ordered Si0.5Ge0.5 [P6_3/mmc, #194] | PBE | cell volume per atom: 18.5 Å^3/atom
MgO2Sn [P2_1/m, #11] | PBE+D3(BJ) | cell volume per atom: 15.7 Å^3/atom